DFT results

compound  space group  system  theory  remark  result
La₂AgSi  Fm3̄m  -  LDA  -  mean atomic volume 24.7 Å³ per atom
ordered ZnS₀.₅Se₀.₂₅Te₀.₂₅  Cm  on the lattice of Sn4S2SeTe  PBEsol  -  mean nearest-neighbour (NN) spacing 2.354 Å; average distance from the Zn site to its 6 nearest neighbors 2.952 Å
NaGeAs  P3m1  -  PBEsol  doubtful: the gap is so narrow that the bands may be inverted  directionally averaged hole effective mass (harmonic mean) 0.387 m₀
TiFe₄Au  F4̄3m  -  MACE-MPA-0 (machine-learned potential)  -  Hill-averaged shear modulus GH 73.15 GPa; modulus of elasticity (Hill average) 188.6 GPa; C11 237.1 GPa; C12 105.2 GPa; C44 78.38 GPa; Voigt-Reuss-Hill Poisson ratio ν_VRH 0.289